Calculated properties

bare W(110), reaction Ru(acac)2(CO)2 → Ru(acac)(CO)2* + acac* (Ru(acac)2(CO)2 = bis(acetylacetonato)dicarbonylruthenium), 1.48 nm² cell by RPBE//r2SCAN+rVV10 (remark: not checked against measurements) → final-state energy with products adsorbed, relative to reactants at infinite separation -1.43 eV
reaction chd* → cyclo[CH2CHCHCHCHCH]* + H* on Mo/N-terminated β-Mo2N(001), chd: 1,3-cyclohexadiene by RPBE//rev-vdW-DF2 (remark: not checked against measurements) → surface reaction energy ΔE, each adsorbate in its own cell -0.07 eV
clean Si(001)-(2×1) with rebonded SB steps, reaction PH3(g) → PH2* + H* (dissociative adsorption) at two neighbouring rebonded atoms at a step's foot (bare Si and bare Si), periodic surface cell, 4.73 nm² by r2SCAN+rVV10 (remark: not checked against measurements; a structure isn't fully relaxed; other bonds change too; the steps were kept buckled, though a level form with spins is lower in some methods) → reaction energy relative to the separated reactants -2.58 eV
surface reaction SiClN(CH₃)₂* → SiN(CH₃)₂* + Cl* on the Si-terminated MnP-type RhSi(011) surface (axes b < a < c) by RPBE//rev-vdW-DF2 (remark: not checked against measurements) → surface reaction energy ΔE, each adsorbate in its own cell 0.31 eV
Si₀.₅Ge₀.₅(100)-2×1 capped with one H per dimer atom, etch step (*Ge)2SiH2 + H(g) → (*Ge)SiH3 + *Ge• (H• breaking the Si-Ge back bond, from the Si side; once the site has reacted with 1 H2), reactant-state bonds at one Si centre: r(Si–H) = 1.49/1.49 Å, r(Si–Ge) = 2.38/2.38 Å, cell area = 1.22 nm² by r2SCAN+rVV10 (remark: not checked against measurements; one random arrangement of the alloy) → reaction energy from the separated reactants to the product -1.25 eV
the reaction CH2NCH* → CHNCH* + H* on Ir(111) by optB88-vdW//rev-vdW-DF2 (remark: not checked against measurements) → surface reaction energy ΔE, each adsorbate in its own cell 0.29 eV
*CHCHCHC decomposition to *CHCHC + *CH over the Ni/Si-terminated (010) facet of NiSi (lattice constants b < a < c) by optB88-vdW//rev-vdW-DF2 (remark: not checked against measurements; the surface itself rearranges) → surface reaction energy ΔE, each adsorbate in its own cell 0.13 eV
surface step CH₃NH(ads) → CH₃N(ads) + H(ads) on CsCl-structured RuSi(110) with mixed Ru/Si termination by RPBE//rev-vdW-DF2 (remark: not checked against measurements) → surface reaction energy ΔE, each adsorbate in its own cell 0.06 eV
clean (0001) facet of Ru, reaction Ru(cymene)(chd) → C16H21Ru* + H* (by C-H scission; Ru(cymene)(chd) = (1,3-cyclohexadiene)(p-cymene)ruthenium) at a full inhibitor layer of acetylacetone (enol) (bound by Hacac → C5H7O2* + ½ H2; 2.5 per nm²), simulation cell cross-section 1.57 nm² by optB88-vdW//r2SCAN+rVV10 (remark: not checked against measurements; a spectator ligand has slipped on or left its metal; other bonds change too; the inhibitors move aside, over an unknown barrier) → final-state energy with products adsorbed, relative to reactants at infinite separation -0.63 eV
bare TiN(100) slab, reaction MoF6 → MoF5* + F* at a full inhibitor layer of aniline (bound by aniline → C6H6N* + ½ H2; 4.5 per nm²), less one molecule per cell,, simulation cell cross-section 1.78 nm² by r2SCAN+rVV10 (remark: not checked against measurements) → final-state energy with products adsorbed, relative to reactants at infinite separation -6.14 eV
amorphous Al₂O₃ film surface with an areal OH density of 7.2/nm², reaction imidazole → N2C3H3* + H* (by N-H scission), simulation cell cross-section 1.11 nm² by rev-vdW-DF2//r2SCAN+rVV10 (remark: not checked against measurements; one patch of a glass that a learned potential made; the product is barely a minimum; the slab has a lower form) → final-state energy with products adsorbed, relative to reactants at infinite separation 0.36 eV
amorphous Si₃₀B₈O₇₂ (borosilicate glass, 4 B : 15 Si), reaction B-O + HF → B-F + H-O of one molecule with one B-O bond, 3 typical bonds, averaged by r2SCAN on r2SCAN+rVV10 geometries (remark: the same calculation in r2SCAN+rVV10 missed its lab check on reaction energies; the glass is a bond-switching model; at some sites the attacked bond doesn't fully break) → energy of the product minus that of the free molecule plus the empty glass -0.18 eV
SiH₄(ads) → SiH₃(ads) + H(ads) on TiSi₂(111) (C54 phase, Si termination, Ti precoverage 17.6 nm⁻²), cell cross-section 1.36 nm^2 by RPBE//rev-vdW-DF2 (remark: not checked against measurements; an adsorbed state may be short-lived; it may split as it lands; the program warned about an electronic state) → surface reaction energy ΔE, each adsorbate in its own cell -2.22 eV
reaction Rh(acac)3* + O* → Rh(acac)2* + CH3C(O)2CHC(CH3)O* on Rh(111), acac: acetylacetonate by rev-vdW-DF2 (remark: this method puts whole depositions too far uphill) → surface reaction energy ΔE, each adsorbate in its own cell -0.40 eV
Si₂₇C₁₈O₄₅H₅₄ model of organosilicate glass (SiCOH) with a methyl-to-silicon ratio of 2:3, reaction Si-O + H2S → Si-SH + H-O of one molecule with one Si-O bond, representative scissile bond of 1.63 Å, attacked Si center bearing 3 O and 1 C, departing O 2-fold coordinated by Si with a bond angle of 148° by r2SCAN on r2SCAN+rVV10 geometries (remark: the same calculation in r2SCAN+rVV10 missed its lab check on reaction energies; the glass is a bond-switching model) → energy of the product minus that of the free molecule plus the empty glass 1.02 eV
Langmuir–Hinshelwood step NH₃* + I* → NH₂* + HI* on the Al-terminated (110) face of γ-TiAl by optB88-vdW//rev-vdW-DF2 (remark: not checked against measurements) → surface reaction energy ΔE, each adsorbate in its own cell 1.01 eV